Simulation summary

Calculations on a C atom (bonded to 2 H and 2 C) of gaseous 1-methylcyclopentadiene (MeCpH) (isolated molecule) with RPBE ΔSCF on r2SCAN+rVV10 geometries yield a binding energy E_b of the carbon 1s level with respect to the vacuum level on a scale anchored to one measured peak of 290.68 eV and a C 1s binding energy shift relative to C bonded to 4 H in gas-phase CH4 of -0.16 eV.